At the ωB97M-V//ωB97X-D3(BJ) level, the product complex of the gas-phase ligand exchange GaF3 + SiH2I2 → GaF2I + SiH2FI (singlet) (remark: not checked against measurements) shows a relative enthalpy at 298 K (vs. separated reactants) of -161.0 kJ/mol.

At the PW6B95-D3(BJ)//ωB97X-D3(BJ) level, the product complex of the gas-phase ligand exchange SiH(N(CH3)2)3 + Al(CH3)3 → SiH(CH3)(N(CH3)2)2 + Al(N(CH3)2)(CH3)2 (singlet) (remark: not checked against measurements) shows a relative enthalpy at 298 K (vs. separated reactants) of -117.9 kJ/mol.

At the ωB97M-V//ωB97X-D3(BJ) level, the product complex (PC) of the gas-phase protolysis reaction ReF6 + (CH3)2NNH2 → Re(CH3N(CH3)NH)F5 + HF (total electron spin 1/2) (remark: not checked against measurements; strong spin-orbit coupling is left out) shows a relative enthalpy at 298 K (vs. separated reactants) of -138.4 kJ/mol.

At the PBE0-D3(BJ)//ωB97X-D3(BJ) level, the entrance-channel complex of the gas-phase Al(CH3)2Cl + CF3 → Al(CH2)(CH3)Cl + CHF3 abstraction (total electron spin 1/2) (remark: not checked against measurements) shows a relative enthalpy at 298 K (vs. separated reactants) of -14.3 kJ/mol.